First-principles data

Ru4Cu (space group Immm), +2.4% biaxial strain in the (001) plane by PET-OMat-S (machine-learned potential) -> energy relative to the unstrained structure 22.15 meV per atom, avg. in-plane stress (+ = tension) 10.55 GPa
Co5Al6 (space group Immm), +1.6% uniaxial strain along [100] by PET-OMat-S (machine-learned potential) -> energy relative to the unstrained structure 2.661 meV per atom, tension-positive uniaxial stress 4.209 GPa